Simulation summary

LaO2TeY (I4mm, #107) by r²SCAN+SOC -> valence-band spin splitting Δv 0.00 meV, CB spin splitting 11 meV, conduction-band spin-splitting coefficient α 0.15 eV Å
Rb3K2ReO6 (C2/m) by r²SCAN+SOC -> valence-band spin splitting Δv 0.00 meV, valence-band spin-splitting constant 0.00 eV Å, CB spin splitting 0.00 meV, conduction-band spin-splitting coefficient α 0.00 eV Å
AcBO5Si (P3121, #152) by r²SCAN+SOC -> valence-band spin splitting Δv 2 meV, valence-band spin-splitting constant 0.05 eV Å, CB spin splitting 0.00 meV
As2Cs3KNa2 (P3m1, #156) by r²SCAN+SOC -> valence-band spin splitting Δv 55 meV, CB spin splitting 0.00 meV
Ag4Ba4Si2Te9 (Pbam, #55) by r²SCAN+SOC -> valence-band spin splitting Δv 0.00 meV, valence-band spin-splitting constant 0.00 eV Å, CB spin splitting 0.00 meV, conduction-band spin-splitting coefficient α 0.00 eV Å
C7H10S2 (Fdd2, #43) by r²SCAN+SOC -> valence-band spin splitting Δv 0.00 meV, CB spin splitting 2 meV
C18H38N4O7 (C2, #5) by r²SCAN+SOC -> valence-band spin splitting Δv 0.00 meV, CB spin splitting 0.00 meV
BaS4W (P21/c, #14) by r²SCAN+SOC -> valence-band spin splitting Δv 0.00 meV, valence-band spin-splitting constant 0.00 eV Å, CB spin splitting 0.00 meV, conduction-band spin-splitting coefficient α 0.00 eV Å